| Compound | System | Method | H-N bond distance at the defect site [Å] | H···N distance from the defect H atom to the nearest acceptor it points toward [Å] |
|---|---|---|---|---|
| gallium nitride GaN | Mg_Ga-H_i complex, charge state 0, Cs symmetry | RPBE at r2SCAN's lattice | 1.033 | 2.245 |